Simulation summary

gas-phase reaction Al(C2H5)2(EtCp) → Al(cyclo[C(CH2)CHCHCHCH])(C2H5)2 + CH3
functional: RPBE//PBE0-D3(BJ)
remark: not checked against measurements
ΔH_298K of reaction: 254.5 kJ mol⁻¹

hydroxyl-terminated wurtzite ZnO(0001) with bridging OH at a surface density of 5.6 nm⁻², surface O atom (bonded to 2 H and Zn; donating an H bond to Br, donating an H bond to O; 0.6 Å above the adsorbate-free surface's top heavy atom) beside reacted HBr (split into Br (on Zn) and H (on O)), surface concentration Γ = 0.92 nm⁻²
functional: PBEsol ΔSCF on r²SCAN+rVV10 geometries
remark: its lab check passed, but had no case like this; the slab has an unscreened polarization field; the slab's own field lowers the top's lines by roughly 0.2 eV against the substrate's; other products may be lower
O 1s XPS peak position on a binding-energy scale zeroed at the adsorbate-free surface's vacuum level and calibrated with one measured line: 536.20 eV
O 1s core-level shift with respect to the substrate line: 2.67 eV

third transition state in the aqueous cleavage of the Si-Si bond of Si(OH)3-SiH2OH (a cluster model of silicon) by water, 3 further explicit waters, in pure water, associative path; at this point: Si-Si breaks and H transfer
functional: B3LYP-D4/C-PCM
interatomic distance r(Si-Si) for the bond to the departing group: 3.027 angstrom
imaginary frequency magnitude: 168 cm^-1

a regular Al-O bond near the interface of amorphous Al2O3 on bixbyite In2O3(001), 2.8 Å into the amorphous Al2O3 from interface 1, total charge 0, reaction: Al-O + H2 → Al-H + H-O
functional: HSE06 + transition-state theory with a kT/h prefactor
remark: one path at one site in one model; the bonds that change differ from those named; not checked against measurements
log10 of the ZPE-corrected forward rate constant in s⁻¹ at 125 °C: 2.9
log10 of the ZPE-corrected forward rate constant in s⁻¹ at 400 °C: 7.2
log10 of the reverse-reaction rate per second with zero-point vibrational energy correction, 125 °C: 5.8
log10 of the reverse-reaction rate per second with zero-point vibrational energy correction, 400 °C: 9.0

InGaZnO$_{4}$ in a low-density amorphous state at 4.75 g/cm³, O atom (bonded to 1 In, 1 Ga and 1 Zn; 3.61 Å from the defect) at an O vacancy holding two H (charge 0; as two H on metals; the missing O was bonded to 1 Ga and 2 Zn; nearest metals Ga at 1.8 Å, Zn at 2.0 Å, Zn at 2.8 Å, In at 2.9 Å and Ga at 3.7 Å)
functional: HSE06 on r²SCAN geometries
remark: such values missed their lab check; a learned potential made the glass
¹⁷O quadrupolar coupling constant C_Q: 4.55 MHz

one B atom on free-standing monolayer h-BN with a single B vacancy
functional: rev-vdW-DF2 on r²SCAN+rVV10 geometries
remark: barely checked against measurements
E$_{ads}$ at the preferred site (vs. isolated atom, > 0 if bound): 16.22 eV
energy relative to an adatom on the pristine sheet (at its deepest site): -15.56 eV

gas-phase dissociative ionization e⁻ + SiH3(tBu) → SiH3 + tBu⁺ + 2 e⁻
functional: B2GP-PLYP-D3(BJ)//ωB97X-D3(BJ)
remark: not checked against measurements
thermodynamic threshold (T = 0 K): 10.00 eV

aqueous equilibrium [TiOCl3(OH)]²⁻ + Cl⁻ + H⁺ ⇌ [TiOCl4(H2O)]²⁻
functional: ωB97M-V/SMD//B3LYP-D4 with 12 explicit outer waters
remark: not checked against measurements, and ωB97M-V/SMD's mean absolute error on binding constants is 1.8 log units
log10 equilibrium constant (25 °C): 1.2
standard reaction Gibbs energy at 25 °C: -6.8 kJ mol⁻¹

cleavage of free Sb(CF$_{3}$)Cl$_{2}$⁺ into Sb(CF$_{3}$)Cl and Cl with the charge retained on the Cl fragment
functional: ωB97M-V//ωB97X-D3(BJ)
remark: not checked against measurements
ΔE$_{diss}$(0 K): 6.41 eV

4H-carborundum (P6$_{3}$mc), Fe interstitial defect, total magnetization (μB): 2 for q = +2, 3 for q = +1, metastable minimum for q = +2
functional: DD-r²SCAN
remark: a lower electronic state was found; such values missed their lab check
vertical emission energy for radiative capture of an electron by the defect in charge state +2: 2.71 eV
vertical excitation energy from the VBM to the defect level, initial charge state +2: 0.79 eV

OH-terminated α-cristobalite SiO$_{2}$(101), 4.9 single SiOH/nm², reaction O-VOCl2* + H2O → O-VOCl(OH)* + HCl (co-reactant's ligand exchange; following O-H* + VOCl3 → O-VOCl2* + HCl; the grafted V is bonded to one O of the surface), surface cell area 1.63 nm²
functional: RPBE//r²SCAN+rVV10
remark: not checked against measurements
E$_{ads}$ before reaction (negative = bound): -0.34 eV
reaction energy from separated reactants to separated products: 0.31 eV
overall reaction energy at the best site found, separated reactants to separated products: 0.11 eV
reaction energy from separated reactants to adsorbed products, before desorption: 0.23 eV
energy cost of desorbing the gaseous product from the surface: 0.08 eV

HfRhGe (Pnma), r2SCAN structure, axes b < a < c
functional: LAK + Boltzmann transport with a constant relaxation time
remark: the same calculation in r2SCAN missed its lab check on Hall coefficients for a constant mean free path
initial slope dρ_H/dB of the ordinary Hall resistivity for B ∥ a at 295 K (negative if electron-like): -0.224 ×10⁻¹⁰ m³/C
weak-field ordinary Hall coefficient at 295 K with the magnetic field along the b axis: 2.47 ×10⁻¹⁰ m³/C
295 K low-field ordinary Hall coefficient (B along c, electrons negative, holes positive): 1.94 ×10⁻¹⁰ m³/C
direction-averaged ordinary low-field Hall coefficient R$_{H}$ at 295 K (negative for electrons): 1.39 ×10⁻¹⁰ m³/C

amorphous In-Ga-Zn oxide (In:Ga:Zn = 4:1:1), O atom (bonded to 2 In and 2 Ga; 3.55 Å from the defect) at interstitial H (charge -1; as a hydroxyl; nearest metals Zn at 2.3 Å, In at 2.5 Å, In at 2.6 Å, In at 2.6 Å and In at 2.8 Å)
functional: r²SCAN
remark: such values missed their lab check; a learned potential made the glass; it may ionize in a larger cell; metals trap two of the electrons, and in HSE06 such forms are almost never as stable as charge +1
¹⁷O quadrupolar coupling constant C_Q: -2.18 MHz
η$_{Q}$: 0.50

Br loss from ReO$_{2}$Br⁺ to give ReO$_{2}$⁺ in the gas phase
functional: ωB97M-V//ωB97X-D3(BJ)
remark: not checked against measurements; a ground state's spin is unsure
ΔE$_{diss}$(0 K): 3.66 eV

gaseous BCl(PH3)⁻, doublet, rearranged, anion of: chloro(phosphine)boron
functional: ωB97X-D3(BJ)
E$_{ZPE}$: 0.794 eV
ω$_{min}$ (harmonic): 99 cm^-1
highest harmonic vibrational frequency: 2534 cm^-1

amorphous GaZnO_x (Ga/Zn = 1/2), Zn atom (bonded to 4 O at 1.94 to 1.99 Å), pristine, quenched model 1
functional: r²SCAN with semicore states
remark: such values missed their lab check; a learned potential made the glass
⁶⁷Zn quadrupolar coupling constant C_Q: -13.2 MHz

gas-phase reaction Ge(NMe2)4 + NH3 → Ge(NH2)(NMe2)3 + HNMe2
functional: ωB97M(2)//PBE0-D3(BJ)
remark: not checked against measurements; the barrier from the reactants' complex may be much higher
ΔH‡ (298 K), one step, relative to separated reactants: 125.8 kJ mol⁻¹

V_O–2H complex near the interface of a-HfO$_{2}$ on a-SiO$_{2}$, depth in a-HfO$_{2}$ = 0.3 Å, relative to interface 1
functional: HSE
remark: one site in one model; a lower structure may be missing; not checked against measurements
reaction energy for defect passivation using H$_{2}$ molecules as source or sink of atoms, Fermi level at the middle of the amorphous HfO$_{2}$ band gap (exothermic negative): 0.03 eV

Al3 Ru2 (I4/mmm), N interstitial defect
functional: LAK + defect scattering theory
remark: not checked against measurements
orientationally averaged specific residual resistivity (dilute limit): 41.4 μΩ cm per at.%

glassy Ga$_{2}$O$_{3}$, O atom (neighbours Ga at 1.86 Å (which has 4 O), Ga at 1.87 Å (5 O), Ga at 1.93 Å (5 O)), pristine, quenched model 4
functional: LAK ΔSCF on r²SCAN geometries
remark: not checked against measurements; a learned potential made the glass
O 1s XPS binding energy shift vs. the mean over O atoms in the defect-free film: 0.11 eV

the reaction Ru(PhEt)(chd)* → Ru(cyclo[CH2CHCHCHCHCH])(PhEt)* + H* on Ru(10-15), PhEt: ethylbenzene, chd: 1,3-cyclohexadiene
functional: optB88-vdW//rev-vdW-DF2
remark: this method puts whole depositions too far uphill; a bond is so stretched that an adsorbate may be little more than its pieces
energy change of the surface reaction, each species adsorbed on its own: -0.32 eV

the gas-phase dissociative ionization e⁻ + Si(O)H(OH) → SiO(OH) + H⁺ + 2 e⁻
functional: CCSD(T)//ωB97X-D3(BJ)
remark: not checked against measurements
thermodynamic threshold (T = 0 K): 17.37 eV

layered hexagonal polymorph of GaN (kept unbuckled) containing 2.08% zinc in its cation sublattice and 2.08% oxygen in its anion sublattice, relaxed lattice parameters and positions (zero stress), one Ga$_{47}$ZnN$_{47}$O SQS, no configurational averaging
functional: LDA
remark: not checked against measurements
relative energy with respect to the wurtzite phase: 473.8 meV per formula unit

tetragonal (P42/nmc) ZrO2 with Sr on 6.25% of the cation sites and compensating vacancies on 3.12% of the O sites, stress-free, one quasi-random Zr30Sr2O62 cell
functional: GGA-PBEsol
remark: the same calculation in r2SCAN+rVV10 missed its lab check; functionals disagree widely
mean static dielectric constant at fixed strain: 52.1
lowest principal static dielectric constant at constant strain: 25.6
second-largest principal static permittivity at constant strain: 51.4
largest eigenvalue of the static dielectric tensor at fixed strain: 79.3

dissociative ionization of gaseous FeI(CO)$_{4}$ into Fe(CO)$_{4}$ + I⁺ + 2 e⁻ by electron impact
functional: PBE0-D3(BJ)//ωB97X-D3(BJ)
remark: not checked against measurements; includes a large, rough spin-orbit shift; a ground state's spin is unsure
thermodynamic threshold (T = 0 K): 12.57 eV

gaseous Cu(acac)(CO), name: (acetylacetonato)(carbonyl)copper
functional: ωB97M-V//ωB97X-D3(BJ)
remark: not checked against measurements; the ion is at best metastable
electron affinity (adiabatic): -0.04 eV
vertical detachment energy (VDE) of the anion: 0.39 eV

gas-phase dissociative ionization e⁻ + AlCl2(dmae) → AlCl(dmae) + Cl⁺ + 2 e⁻, dmae: 2-dimethylaminoethoxo
functional: ωB97M-V//ωB97X-D3(BJ)
remark: not checked against measurements
thermodynamic threshold (T = 0 K): 18.52 eV

manganese-doped o-HfO$_{2}$ (Pbcn), dopant content 3.12% of cation sites, compensating oxygen-vacancy content 1.56% of oxygen sites, relaxed lattice parameters and positions (zero stress), one Hf$_{31}$MnO$_{63}$ SQS, no configurational averaging
functional: HSE06 on r²SCAN+rVV10 geometries
remark: not checked against measurements
total energy difference with respect to the polar Pca2_1 polymorph: 14.6 meV per formula unit

gas-phase dissociative ionization e⁻ + InCl(OMe) → InCl + OCH3⁺ (rearranged) + 2 e⁻
functional: r²SCAN-D4//ωB97X-D3(BJ)
remark: not checked against measurements
thermodynamic threshold (T = 0 K): 8.52 eV

SiHI(ads) on PtSi(011) (b < a < c setting) with outermost Si layer
functional: rev-vdW-DF2
remark: this method missed its lab check
E$_{f}$ [SiH$_{4}$(g)/HI(g)/H$_{2}$(g) reference]: -1.47 eV

dissociation of adsorbed SiHBr into SiH* and Br* on Si-terminated t-WSi$_{2}$(112) (tetragonal)
functional: optB88-vdW//rev-vdW-DF2
remark: the same calculation in rev-vdW-DF2 missed its lab check; the surface itself rearranges
E$_{TS}$ − E$_{IS}$, with the adsorbed reactant as initial state: 0.15 eV

asymmetric Σ3 [1-10] tilt boundary joining the (11-1) and (-1-15) planes of two body-centred cubic molybdenum grains
functional: r²SCAN
remark: not checked against measurements
separation energy: 5.52 J/m2